Computed values

1. triclinic ordered CuIn0.5Al0.5STe0.5Se0.5 in P1, m/n superlattice, m = 3, n = 3: DFT (r2SCAN) average nearest-neighbor distance around Te (CN = 4) 2.634 Å
2. V4Pt in R-3m: DFT (r2SCAN) density of states N(E) averaged over approximately E_F ± 0.4 eV 1.036 states/eV per atom
3. TaNiPt in Amm2, 1 + 1 superlattice: vdW-DF3-opt2 density of states N(E) averaged over approximately E_F ± 0.4 eV 0.490 states/eV per atom
4. rhombohedral ordered LuSb0.5As0.5 in R-3m: revTPSS density of states N(E) averaged over approximately E_F ± 0.4 eV 0.169 states/eV per atom
5. hexagonal Ti6HfAl in P-6m2, m/n superlattice, m = 1, n = 1: vdW-DF3-opt1 (remark: doubtful: it includes the strain energy of another functional's geometry) formation energy -0.07 eV/atom
6. monoclinic ordered CuAl0.5In0.5Br4 in C2, m/n superlattice, m = 1, n = 1: evGW0@r2SCAN theoretical band gap 3.49 eV
7. triclinic ordered CuIn0.5Al0.5SSe in P1: AM05 m_e* 0.13 m_0
8. tetragonal ordered MnRhCoAl0.5Ga0.5 in P-4m2, m/n superlattice, m = 2, n = 2: DFT (LDA) formation energy -0.35 eV/atom
9. monoclinic ordered CsAuTe0.5Se0.5 in C2/m, m/n superlattice, m = 2, n = 2: DFT-PBEsol atomic volume 38.5 Å3/atom
10. ZrMoMgC in P63mc: DFT (LDA) (remark: doubtful: it includes the strain energy of another functional's geometry) formation energy -0.26 eV/atom
11. trigonal Au2In3 in P-3m1: DFT (r2SCAN) formation energy -0.23 eV/atom
12. tetragonal ZrNi2SiGe in I4mm, m/n superlattice, m = 1, n = 1: r2SCAN-L density of states N(E) averaged over approximately E_F ± 0.4 eV 0.624 states/eV per atom
13. tetragonal NdMnGe in P4/nmm: DFT (r2SCAN) (remark: not the ground state) magnetization M 2.82 Bohr magnetons per atom
14. rhombohedral ZrSeHBr in R3m: HSE06+D3 atomic volume 19.1 Å3/atom
15. Mo2Fe3Co2Ni3 in Pm, 1 + 1 superlattice: DFT (r2SCAN) (remark: doubtful) atomic volume 11.9 Å3/atom
16. AlInB4 in Pmmm, 1 + 1 superlattice: hybrid DFT (HSE06) incompressibility 160 GPa